Simulation summary

C10H9NO6 in P-1 by r2SCAN+rVV10 → electron density of states mass 11 m_e, effective density of conduction states at 300 K 9.7e+20 per cm³, distance to the next conduction band 0.00 eV, hole mass 7.6 m_e, hole density of states mass 13 m_e, effective density of valence states at 300 K 1.2e+21 per cm³
triclinic Ru2MgO8 in P1, triclinic by r2SCAN+rVV10 → electron density of states mass 5.7 m_e, effective density of conduction states at 300 K 3.4e+20 per cm³, distance to the next conduction band of its spin 0.03 eV, distance to the conduction bottom of the other spin 0.22 eV, hole mass 17 m_e, hole density of states mass 11 m_e
monoclinic TcMgCeN3 in P21/m, monoclinic by DFT (r2SCAN) → electron density of states mass 2.8 m_e, effective density of conduction states at 300 K 1.1e+20 per cm³, distance to the next conduction band 0.05 eV, hole mass 2.2 m_e, hole density of states mass 8.4 m_e, effective density of valence states at 300 K 6.1e+20 per cm³
monoclinic Al2SrSiS6 in C2/c, monoclinic by r2SCAN+rVV10 → electron density of states mass 1.2 m_e, effective density of conduction states at 300 K 3.4e+19 per cm³, distance to the next conduction band 0.47 eV, hole mass 1.1 m_e, hole density of states mass 1.3 m_e, effective density of valence states at 300 K 3.6e+19 per cm³